First-principles data

DFT (PBEsol) run on AuO₂Sr in C2/m (remark: doubtful) finished: hole effective mass (harmonic mean over directions) = 1.367 m₀
DFT-LDA run on PbN3I in P21/m (remark: doubtful) finished: hole effective mass (harmonic mean over directions) = 0.654 m₀
r2SCAN+D3(BJ) run on C5H5NO3S in P21/c, at 6 GPa (remark: doubtful) finished: hole effective mass (harmonic mean over directions) = 4.350 m₀
DFT-LDA run on O₂SSeTe₂ in Pm, (001) biaxial strain, ε = -1% finished: hole effective mass (harmonic mean over directions) = 0.840 m₀
DFT-LDA run on C₆H₆N₂O₂Te in P1̄ finished: hole effective mass (harmonic mean over directions) = 2.309 m₀
hybrid DFT (HSE06) run on Ba₄NaO₁₂Ta₃ in Im3̄m (remark: doubtful) finished: hole effective mass (harmonic mean over directions) = 0.975 m₀
rVV10 run on K2PdHg2Cl8 in C2/m finished: hole effective mass (harmonic mean over directions) = 3.288 m₀, G_Hill = 8.68 GPa, VRH-averaged elastic modulus E = 22.78 GPa, isotropic Poisson ratio (VRH) = 0.312, polycrystalline longitudinal elastic wave velocity v_l = 2.743 km s⁻¹
DFT (r2SCAN) run on Cd₂Pb₃S₅ in R3̄m finished: hole effective mass (harmonic mean over directions) = 0.587 m₀
vdW-DF-C09 run on Bi₂CN₂O₂ in P3̄m1 finished: hole effective mass (harmonic mean over directions) = 0.980 m₀
DFT (r2SCAN) run on GeSi₅ in C222, (001) biaxial strain, ε = -1.5% finished: hole effective mass (harmonic mean over directions) = 0.201 m₀, E(ε) − E(0) = 5.349 meV atom⁻¹, average in-plane stress (tensile positive) = -2.809 GPa
r2SCAN+D3(BJ) run on C₁₈H₁₂N₂S₂ in P1̄ finished: hole effective mass (harmonic mean over directions) = 1.526 m₀
DFT-LDA run on K2BaTa2O7 in I4/mmm finished: hole effective mass (harmonic mean over directions) = 1.552 m₀, G_Hill = 63.81 GPa, VRH-averaged elastic modulus E = 163.3 GPa, C11 = 324.8 GPa, C12 = 63.85 GPa
DFT-LDA run on I₃InK in R3 (remark: doubtful: the gap is so narrow that the bands may be inverted) finished: hole effective mass (harmonic mean over directions) = 0.680 m₀
HLE17 run on AlInS2 in R3m finished: hole effective mass (harmonic mean over directions) = 0.371 m₀
AM05 run on HgMg₄Se₂Te₃ in R3m, +1.6% uniaxial deformation along [112̄0] finished: hole effective mass (harmonic mean over directions) = 0.275 m₀
rVV10 run on C₈H₈OSe₂ in P1̄ finished: hole effective mass (harmonic mean over directions) = 2.274 m₀
DFT (PBEsol) run on Cd₂S₅TeZn₄ in P3, (0001) biaxial strain, ε = -3% finished: hole effective mass (harmonic mean over directions) = 0.347 m₀, E(ε) − E(0) = 17.19 meV atom⁻¹, average in-plane stress (tensile positive) = -3.983 GPa
GLLB-SC run on HfPb₂S₄ in Pbam (remark: doubtful) finished: hole effective mass (harmonic mean over directions) = 0.594 m₀
PBEsol+U run on rutile NiF2 in P42/mnm (remark: not the ground state) finished: hole effective mass (harmonic mean over directions) = 2.029 m₀, largest single-site spin moment (m_max) = 1.787 μB; vs observed: ordered moment = 2 μB (tetragonal, for Ni, 23 K)
hybrid DFT (HSE06) run on WOBr2I2 in P1 (remark: doubtful) finished: hole effective mass (harmonic mean over directions) = 0.581 m₀
DFT-LDA run on Al₃Cd₂GaS₈ in C2 (remark: doubtful) finished: hole effective mass (harmonic mean over directions) = 0.969 m₀
HSE06+D3 run on Cl₂O₂Se in Fdd2, at 8 GPa (remark: doubtful) finished: hole effective mass (harmonic mean over directions) = 2.756 m₀
r2SCAN+D3(BJ) run on C₄H₅ClN₂O₄ in P2₁/c, at 4.5 GPa (remark: doubtful) finished: hole effective mass (harmonic mean over directions) = 5.467 m₀
vdW-DF run on BrIrTe in P3m1 finished: hole effective mass (harmonic mean over directions) = 1.133 m₀, G_Hill = 14.33 GPa, VRH-averaged elastic modulus E = 36.63 GPa, C11 = 84.38 GPa, C12 = 25.92 GPa
DFT (r2SCAN) run on AgAlTe2 in I-42d, -1.5% biaxial strain in the (100) plane finished: hole effective mass (harmonic mean over directions) = 0.324 m₀, E(ε) − E(0) = 2.348 meV atom⁻¹, average in-plane stress (tensile positive) = -0.822 GPa
DFT-LDA run on PbGeBr4 in P2/m (remark: doubtful) finished: hole effective mass (harmonic mean over directions) = 0.706 m₀, total energy with respect to the C2 structure = -1.36 meV atom⁻¹
DFT (r2SCAN) run on LiCr2IO6 in R3 (remark: doubtful) finished: hole effective mass (harmonic mean over directions) = 3.225 m₀
DFT (PBEsol) run on C₄F₂O₂Tl in P1̄, +1.5% uniaxial deformation along [010] (remark: doubtful) finished: hole effective mass (harmonic mean over directions) = 2.932 m₀
DFT (PBEsol) run on AgF₂Na in Pmma finished: hole effective mass (harmonic mean over directions) = 1.907 m₀
GLLB-SC run on TlLi2BiCl6 in R-3, at 1 GPa finished: hole effective mass (harmonic mean over directions) = 0.823 m₀
DFT (r2SCAN) run on zircon-type ytterbium arsenate, +1.5% uniaxial deformation along [001] (remark: doubtful) finished: hole effective mass (harmonic mean over directions) = 2.674 m₀
r2SCAN+rVV10 run on C9Fe3O9Te2 in P-1, at 0.5 GPa (remark: doubtful) finished: hole effective mass (harmonic mean over directions) = 3.769 m₀